Simulation summary

the gas-phase dissociative ionization e⁻ + Se(OH) → Se + OH⁺ + 2 e⁻ was studied in B2GP-PLYP-D3(BJ)//ωB97X-D3(BJ) (remark: not checked against measurements), where its reaction threshold energy from thermochemistry at 0 K equals 15.69 eV.
A carbon–hydrogen defect pair (C_i–H_i) in diamond cubic Si (charge 0, spin 1/2, about C1 symmetry, nucleus: Si with 1 C at 1.89 Å and 3 Si at 2.32 to 2.43 Å, 3.15 Å from the atom with the most spin) was studied in HSE06 (remark: the isotropic part lacks core polarization), where its isotropic ²⁹Si hyperfine parameter A_iso equals -53.0 MHz and its axial component b of the ²⁹Si hyperfine tensor (A∥ = a + 2b) equals -1.62 MHz.
A Zn atom (neighbours O at 1.89, 1.90 and 1.90 Å; nearest metal Zn at 3.06 Å; 2.28 Å from the defect) at an O vacancy (charge +2; the missing O was bonded to 2 In and 2 Zn; nearest metals Zn at 2.3 Å, In at 2.6 Å, Zn at 2.8 Å, In at 2.8 Å and Ga at 3.1 Å) in amorphous multicomponent oxide with In, Ga and Zn cations in a mole ratio of 5:1:3 was studied in r2SCAN (remark: not checked against measurements; a learned potential made the glass; includes a lasting rearrangement of the glass; without the cell's charged background, about 0.2 eV higher per unit of positive charge; with the core hole its sign may differ), where its initial-state Zn 1s binding energy relative to the average for zinc in the defect-free film equals 1.43 eV and its initial-state Zn 1s core-level binding energy shift relative to the same atom in the defect-free structure equals 1.21 eV.
Within HSE06, a substitutional gallium impurity at the silicon site (Ga_Si) in β-Si3N4 (charge 0, spin 1/2, about Cs symmetry, nucleus: Si with 4 N at 1.69 to 1.75 Å, 4.45 Å from the atom with the most spin, mean of 2 alike) (remark: the isotropic part lacks core polarization) is found to have an isotropic ²⁹Si hyperfine parameter A_iso of 1.28 MHz and an axial component b of the ²⁹Si hyperfine tensor (A∥ = a + 2b) of -0.13 MHz.
Within r2SCAN-D4/SMD//B3LYP-D4, the aqueous oxidation of the Si-H bond of Si(SiH3)3-H (a cluster model of silicon) by H2O2 (3 further explicit waters, etchant at 1 mol/L, multistep oxidation) (remark: this method missed its lab check) is found to have a G_rel of the reactant complex (RC) at 25 °C, with the infinitely separated reactants set to zero of 29.4 kJ mol⁻¹, a first transition-state Gibbs energy referenced to infinitely separated reactants (silicon–oxygen bond formation and 2 hydrogen transfers, 25 °C) of 98.0 kJ mol⁻¹, a free energy of the adduct intermediate relative to the isolated reactants at 25 °C of 96.2 kJ mol⁻¹, a relative free energy ΔG of transition state 2 (H–O formation with rupture of Si–H and O–O) at 25 °C with the separated reactants taken as zero of 112.8 kJ mol⁻¹ and a free energy of the product complex with respect to the isolated reactants at 25 °C of -377.7 kJ mol⁻¹.
Within r2SCAN+rVV10//rev-vdW-DF2, the dissociation step *CHC → *CH + *C on the (110) facet of Mo (remark: the same calculation in rev-vdW-DF2 missed its lab check) is found to have an E_TS − E_IS, with the adsorbed reactant as initial state of 1.32 eV.
An N atom (in C7H13N2Zr; bonded to 2 H and Zr; accepting an H bond from O) of the adsorbed product of the step O-Zr(C5H5)(NMe2)2* + NH3 → O-Zr(C5H5)(NH2)(NMe2)* + HNMe2 (earlier: ZrCp(NMe2)3 binds at O-H and loses NMe2 as HNMe2) on α-cristobalite SiO2(101) with 4.9 single silanols per nm² (coverage 0.61 per nm²) was studied in r2SCAN+rVV10 (remark: the product may have lower forms), where its shortest N–H bond length equals 1.01 Å, its maximum bond distance r_max(N–H) equals 1.02 Å, its length of the N–Zr bond equals 2.12 Å, its d(H···A) of the H-bond accepted from O equals 1.70 Å and its height h above the top non-H atom of the adsorbate-free slab equals 1.7 Å.
the sublimation 1/2 Mo2(iPr-amd)2(OAc)2(s) → MoC10H20N2O2(g) (molecular crystal, space group P-1, 1 formula unit per primitive cell) was studied in rev-vdW-DF2 (remark: this method missed its lab check on differences between like compounds; this functional's sublimation energies depend on the pseudopotentials), where its vibrationless sublimation energy Δ_subE at 0 K equals 414.2 kJ mol⁻¹ and its Δ_subH at 298 K (approximated by static Δ_subE − 2RT) equals 409.3 kJ mol⁻¹.